Calculated properties

Q: What does HSE06 ΔSCF on r2SCAN+rVV10 geometries give for a surface Hf atom (bonded to 5 F and O, and to O of the adsorbate; 1.8 Å below the adsorbate-free surface's top heavy atom) beside intact adsorbed H2O2 on a-HfO2 (6.7 F/nm²) (coverage 0.84 per nm²) (remark: its lab check passed, but had no case like this; one small patch, and a learned potential made the glass; the surface is metastable, as it has a lower form; a bond of the surface opens; less sure for a transition metal in a compound)?
A: The Hf 4f7/2 BE shift from the substrate signal is 1.53 eV.